Simulation summary

Calculations on P on Mo's site in amorphous Mo2C (mean over sites) with PBEsol on r2SCAN geometries (remark: not checked against measurements; a learned potential made the glass; some hops end in hardly any well; some hops don't start from their lowest state; sites were chosen for an easy hop of the host's atom) yield a jump barrier into an adjacent molybdenum vacancy of 0.98 eV.

Calculations on Vac_O–C_O in HfO2 (Pca21, no. 29) (charge +2, at a 3-fold site of O, C1 symmetry, local vibrational mode: the only one, an asymmetric O-C-Hf stretch) with RPBE at r2SCAN's lattice (remark: its lab check passed, but had no case like this) yield a harmonic wavenumber of 889 1/cm.

Calculations on the reaction Cl(g) → Cl(surface) on Cl-adsorbed β-Si3N4(0001) (rearranged, initially bare, 2.7 atoms/nm²) (1.50 nm² cell) with HSE06//r2SCAN+rVV10 (remark: not checked against measurements; a rebuilt layer, which a real surface needn't reach; its edge-sharing tetrahedra may be unusually reactive) yield a mean reaction energy between zero coverage and this coverage of -3.36 eV.

Calculations on a surface Cu atom (bonded to 9 Cu, and to O of the adsorbate; 0.1 Å above the adsorbate-free surface's top heavy atom; one of 2 alike) beside reacted WO2Cl2 (split into ClO2W (on Cu) and Cl (on Cu)) on bare (111)-oriented copper surface (coverage 1.14 per nm²) with r2SCAN+rVV10 (remark: other products may be lower) yield a length of the shortest copper–copper bond of 2.49 Å, a maximum bond distance r_max(Cu–Cu) of 2.61 Å and a distance from surface Cu to the bonded O atom of the adsorbate of 2.15 Å.